We ran PBEsol on ScHfSn (100) [#129] (8.4 Å thick film) and found that its work function is 3.79 eV. When Cd3SnTe4 [#221] is calculated with r2SCAN, the energy of formation is -0.37 eV per atom. We ran N12-SX on KCN (001) [#59] (5.3 Å thick film) (remark: doubtful: it includes the strain energy of another functional's geometry) and found that its surface energy is 0.28 J/m². When PdAu2Sn4 (010) [#12] (4.2 Å thick film) is calculated with r2SCAN, the work function is 4.68 eV.